Computed values

| Crystal | Space group | System | Functional | Result | lab value |
|---|---|---|---|---|---|
| As1 Ca1 Fe1 P1 Rh1 | Imm2 | - | r2SCAN meta-GGA | density of states within about 0.2 eV of the Fermi level 0.409 states/eV per atom | - |
| Mo3 Ru4 Zn1 | R-3m | - | HSE06 hybrid DFT | density of states within about 0.2 eV of the Fermi level 0.743 states/eV per atom | - |
| trigonal barium silicide | P-3m1 | - | GGA-PBEsol | density of states within about 0.2 eV of the Fermi level 0.376 states/eV per atom; mean Fermi velocity 5.744 10⁵ m/s | - |
| La4InTe2S | I4/mmm | - | vdW-DF2 | density of states within about 0.2 eV of the Fermi level 0.481 states/eV per atom | - |
| Ru1 Se1 Te1 Zr6 | P-6 | - | vdW-DF-cx | density of states within about 0.2 eV of the Fermi level 0.812 states/eV per atom | - |
| ZrTi2Si2 | P4/mbm | -3% uniaxial strain along [001] | OFR2 | density of states within about 0.2 eV of the Fermi level 0.765 states/eV per atom | - |
| Cu1 La1 Li1 Pd1 | R3m | +1.2% shear strain between [11-20] and [1-100] | HSE06 hybrid DFT | density of states within about 0.2 eV of the Fermi level 0.397 states/eV per atom; mean Fermi velocity 5.369 10⁵ m/s; energy relative to the unstrained cell 0.258 meV/atom; shear stress 0.317 GPa | - |
| CsGa6 | Pm-3m | - | GGA-PBEsol | density of states within about 0.2 eV of the Fermi level 0.414 states/eV per atom; shear modulus (Hill average) 9.70 GPa; Young's modulus (Hill average) 26.59 GPa; elastic constant C11 73.77 GPa; elastic constant C12 14.65 GPa; elastic constant C44 3.53 GPa | - |
| WC-type vanadium(IV) carbide | - | - | GGA-PBEsol | density of states within about 0.2 eV of the Fermi level 0.854 states/eV per atom; mean Fermi velocity 2.611 10⁵ m/s; spin polarisation near the Fermi level -12.57 %; shear modulus (Hill average) 150.8 GPa; Young's modulus (Hill average) 385.6 GPa; elastic constant C11 476.9 GPa | VC (Fm-3m): shear modulus 157 GPa (298 K); VC (cubic, Fm-3m): Young's modulus 430 GPa |
| Bi1 C2 La6 Sb1 | Fm-3m | - | WC | density of states within about 0.2 eV of the Fermi level 0.742 states/eV per atom; shear modulus (Hill average) 41.22 GPa; Young's modulus (Hill average) 103.1 GPa; elastic constant C11 138.2 GPa; elastic constant C12 34.13 GPa; elastic constant C44 35.25 GPa | - |
| Cr1 Ni3 Pt4 | I4/mmm | -3.6% uniaxial strain along [001], other dimensions held | DFT-LDA | density of states within about 0.2 eV of the Fermi level 1.557 states/eV per atom; spin polarisation near the Fermi level 30.79 %; largest spin moment on one atom 1.707 μB | - |
| Ag1 Hf1 Ta1 | P4/nmm | - | GGA-PBEsol | density of states within about 0.2 eV of the Fermi level 0.818 states/eV per atom; shear modulus (Hill average) 62.29 GPa; Young's modulus (Hill average) 164.3 GPa; elastic constant C11 206.8 GPa; elastic constant C12 116.6 GPa; elastic constant C13 126.4 GPa | - |